A surface Cu atom (bonded to H and 9 Cu; level with the adsorbate-free surface's top heavy atom; one of 3 alike) beside the adsorbed product of the step NMe2* → MeN=CH2* + H* (earlier: NMe2 is adsorbed alone) on bare Cu(111) (coverage 1.14 per nm²) was studied in r2SCAN on r2SCAN+rVV10 geometries (remark: the product may have lower forms), where its Bader charge on Cu in the ground state equals 0.06 e, its net Bader charge of the core-ionized copper atom, core-hole charge included equals 0.55 e and its range of initial-state Cu 2p3/2 core-level shifts among like atoms (max − min) equals 0.06 eV.